First-principles data

| formula | case | functional | remark | result |
|---|---|---|---|---|
| *BH3 → *BH2 + *H on Ir(111) predosed with chlorine to 7.8 atoms nm⁻² | surface cell area 1.03 nm² | RPBE//rev-vdW-DF2 | the layer rearranges into a higher form than its reference, and a lower one may exist; the search may have missed a lower arrangement of the layer; the saddle is mainly another motion than the bond's breaking; further bonds break past the saddle; the top lies below the separated reactants or products | activation barrier relative to the adsorbed reactant 0.14 eV |
| Rh(acac)(CO)2* → Rh(CO)2* + acac* on Rh(111)/CO (3.8 CO per nm²) | 1.57 nm² cell, acac: acetylacetonate | r²SCAN+rVV10//rev-vdW-DF2 | the same calculation in rev-vdW-DF2 missed its lab check on clean surfaces' barriers; the slab's lower magnetic state isn't used | activation barrier relative to the adsorbed reactant 0.99 eV; ETS relative to the gas-phase reactant -3.21 eV; transition-state destabilization relative to the clean surface, both energies referenced to the gas (positive = less stable) -0.22 eV |
| the reaction CH3CH(CH3)OH* → CH3CH(CH3)O* + H* on Mo(110) precovered with 10.7 O per nm² | 1.12 nm² cell | RPBE//rev-vdW-DF2 | the layer has a lower arrangement that the search missed | activation barrier relative to the adsorbed reactant 0.80 eV; transition-state destabilization relative to the clean surface, both energies referenced to the gas (positive = less stable) 0.29 eV |
| reaction AlH3(N(CH3)3)* → AlH3* + N(CH3)3* on Ru(0001) precovered with 1.3 hfac per nm² | 1.59 nm² cell, hfac: hexafluoroacetylacetonate | r²SCAN+rVV10//rev-vdW-DF2 | the same calculation in rev-vdW-DF2 missed its lab check on clean surfaces' barriers; it may split as it lands | activation barrier relative to the adsorbed reactant 1.96 eV |
| surface reaction RuCl(CO)2_ads → Ru(CO)2_ads + Cl_ads on RuAl(110), Al/Ru termination | - | RPBE//rev-vdW-DF2 | - | activation barrier relative to the adsorbed reactant 0.48 eV |
| reaction Hf(N(CH3)2)Cp(NH)* → Hf(N(CH3)2)CpN* + H* on Hf/N-terminated HfN(100) | - | r²SCAN+rVV10//rev-vdW-DF2 | the same calculation in rev-vdW-DF2 missed its lab check; the barrier may be too low, as DFT didn't follow the whole path | activation barrier relative to the adsorbed reactant 1.53 eV |